- CaF₂ (010) surface [Pmc2₁], 4.2 Å film: HSE06@PBE ionization potential 10.36 eV; vs experiment: CaF2 (Fm-3m): ionisation energy = 11.96 eV (printed as work function, counted from valence band top)
- Li4Si2PN3 [Amm2]: PET-OMat-S (machine-learned potential) atomic volume 17.0 A^3/atom
- AlCTaTi [P-3m1], In replacing Al, 1 in 8: optB88-vdW N(E) within ~0.4 eV of EF 0.318 states/eV per atom
- AlBN₂ (11-20) surface [P3m1], 5.7 Å film: r2SCAN+rVV10 (remark: doubtful: it includes the strain energy of another functional's geometry) surface energy per unit area 1.00 J/m2
- Ga2PSb [P3m1]: PBE+D3(BJ) N(E) within ~0.4 eV of EF 0.064 states/eV per atom
- CdCl2 [R-3m], sheet, 3 layers: hybrid DFT (HSE06) ionization potential 8.90 eV
- Ag4Te3 [R-3m], (10-11) surface, 3.6 Å film: DFT-PBEsol surface energy per unit area 0.36 J/m2
- CsH₂K [R-3m], Sr replacing Cs, 1 in 7: PBE+D3 calculated largest Eg near the Fermi energy 2.540 eV, calculated HOMO-LUMO energy gap ΔEHL 0.000 eV
- CaO₇SnTa₂ [Imma]: SevenNet-0 (machine-learned potential) bulk elastic modulus 146 GPa
- HfSSe [Cm], free-standing 2D crystal, 1 layer: PBE+D3(BJ) electron affinity (EA) 5.01 eV
- NbSbF [R3m]: DFT-PBEsol ΔHf -1.06 eV atom⁻¹
- CuMnZn₂ (110) surface [P4/mmm], 3.8 Å film: SevenNet-l3i5 (machine-learned potential) surface energy per unit area 1.27 J/m2